Simulation summary

the reaction HCN* → CH* + N* on Rh(111) by r2SCAN+rVV10//rev-vdW-DF2 (remark: not checked against measurements; the slab's lower magnetic state isn't used) -> reaction energy (each species adsorbed separately) -0.85 eV
Al(CH3CH(CH2)CH3)(CH3)* decomposition to Al(CH3CH(CH2)CH3)* and CH3* on aluminum-terminated Al3Ti(110) by rev-vdW-DF2 (remark: this method puts whole depositions too far uphill) -> reaction energy (each species adsorbed separately) 0.04 eV
bond scission in adsorbed CH2 yielding CH* + H* on the Si/Ti-terminated (131) plane of the C54 polymorph of TiSi2 (Miller indices for a < b < c) by r2SCAN+rVV10//rev-vdW-DF2 (remark: not checked against measurements) -> reaction energy (each species adsorbed separately) 0.13 eV
organosilicate glass (SiCOH) with one methyl group to three Si (modelled as Si30C10O55H30), reaction Si-CH3 + HF → Si-F + CH4 of one molecule with one Si-CH3 bond, at one 1.83 Å bond picked as typical, with the attacked Si bonded to 3 O and 1 C, and the leaving C to 3 H and 1 Si at angles of 110°, 111° and 112° to the bond by r2SCAN on r2SCAN+rVV10 geometries (remark: the same calculation in r2SCAN+rVV10 missed its lab check on reaction energies; the glass is a bond-switching model) -> reaction energy (from the free gas and the empty glass, with the by-product removed to the gas, negative if favourable) -1.63 eV